Q: What does r2SCAN give for the (10-10) surface of Mg3Y3Ir2Au in P-62m (6.4 Å film)?
A: The work function is 3.2 eV.

Task: estimate the v2-sregTM result for the (001) surface of PdHg in P213 (5.2 Å film).
Answer: work function 4.5 eV

Task: estimate the HSE06+D3(BJ) result for an ultrathin sheet of Nb2CSSe in No. 156 (number of layers: 2) (remark: doubtful).
Answer: work function 5.1 eV

Q: What does PBEsol give for a thin film exposing the (110) face of Ni4Zn (≈12-Å-thick layer, film plane {210} in the underlying cubic frame, outermost Ni exchanged for Pt)?
A: The work function is 5.1 eV.

Task: estimate the HISS result for a (001)-oriented surface of Au2Ag8In in No. 12 (film thickness 6.2 Å).
Answer: work function 4.3 eV

Q: What does LDA give for a (110)-oriented surface of Zr2FeIn in No. 123 (film thickness 6.7 Å) (remark: doubtful)?
A: The work function is 3.9 eV.

Q: What does HSE06 give for a (010)-oriented surface of CaNi2P4 in No. 70 (film thickness 4.6 Å)?
A: The work function is 4.1 eV.

Task: estimate the PBEsol result for a (110)-oriented surface of TiMnPtAl in No. 216 (film thickness 4.2 Å) (remark: doubtful).
Answer: work function 4.4 eV

Task: estimate the HSE06 result for a (010)-oriented surface of Co2Pt2Cu in No. 44 (film thickness 7.2 Å).
Answer: work function 4.8 eV

Q: What does PBEsol give for a (110)-oriented surface of ordered Zr0.8Ti0.2N in No. 87 (film thickness 15.1 Å)?
A: The work function is 2.4 eV.

Task: estimate the r2SCAN result for a (010)-oriented surface of HfCoAs in No. 62 (film thickness 9.4 Å).
Answer: work function 4.3 eV

Q: What does r2SCAN give for a (11-20)-oriented surface of Zr3Ta2AlC2 in No. 156 (film thickness 4.7 Å)?
A: The work function is 3.5 eV.

Task: estimate the optPBE-vdW result for the (11-20) surface of UCuGe in P-6m2 (10.2 Å film).
Answer: work function 4.0 eV

Q: What does HSE06 give for a neutral Lu vacancy in a sheet of LuH2Br (32-atom cell) (remark: doubtful)?
A: The work function is 7.1 eV.

Task: estimate the PBEsol result for a (100)-oriented surface of InSn3 in No. 139 (film thickness 7.0 Å).
Answer: work function 4.0 eV

Q: What does r2SCAN+rVV10 give for a (101)-oriented surface of MnFe4Ni5 in No. 83 (film thickness 8.9 Å)?
A: The work function is 4.1 eV.

Task: estimate the r2SCAN result for a thin film exposing the (100) face of MgY4In3 (≈10-Å-thick layer, film plane {110} in the underlying cubic frame, outermost In exchanged for Pb).
Answer: work function 3.7 eV

Q: What does r2SCAN give for a (010)-oriented surface of ordered Ta0.5Nb0.5Mo in No. 35 (film thickness 9.2 Å)?
A: The work function is 4.6 eV.

Task: estimate the HSE12 result for the (110) surface of C54 TiGe2 in Fddd (8.6 Å film).
Answer: work function 3.9 eV

Task: estimate the rev-vdW-DF2 result for an ultrathin sheet of In2SSeTe in No. 8 (number of layers: 3) (remark: doubtful).
Answer: work function 5.1 eV

Q: What does PBEsol give for the (10-10) surface of Sr2RhGa6 in P-3m1 (10.4 Å film)?
A: The work function is 2.8 eV.

Task: estimate the r2SCAN result for a (010)-oriented surface of La3In2 in No. 71 (film thickness 7.4 Å).
Answer: work function 4.0 eV

Task: estimate the BEEF-vdW result for a (001) film of Au5Ag6Ga (about 12 Å thick ({110} on the underlying tetragonal axes), with In for the outermost Ag) (remark: doubtful).
Answer: work function 4.4 eV

Task: estimate the WC result for a (0001)-oriented surface of CrRu3 in No. 194 (film thickness 6.3 Å).
Answer: work function 4.7 eV